{"formula": "Ca1 Fe1 La2 Y1", "sg": "P4/mmm", "xc": "DFT-r2SCAN", "field gradient Vzz (Ca) [×10²¹ V/m²]": 0.42, "field gradient's asymmetry (Ca)": 0.00, "quadrupole coupling size (Ca) [MHz]": 0.416, "highest NQR line (Ca) [MHz]": 0.089, "field gradient Vzz (La) [×10²¹ V/m²]": 7.47, "field gradient's asymmetry (La)": 1}
{"formula": "Br6 Nb1 Rb1 Tl1", "sg": "C2/c", "xc": "r²SCAN+rVV10", "site moments (Nb) [μB]": 0.71}
{"formula": "K3CmF8", "sg": "I4/mmm", "xc": "DFT-r2SCAN", "effective density of valence states at 300 K [per cm³]": 6e+20, "distance to the next valence band of its spin [eV]": 0.00, "distance to the valence top of the other spin [eV]": 0.34}
{"formula": "Al3 Y2", "sg": "Cmce", "xc": "DFT-r2SCAN", "interband ε2 (3 eV)": 14, "interband ε2 (5 eV)": 7.7}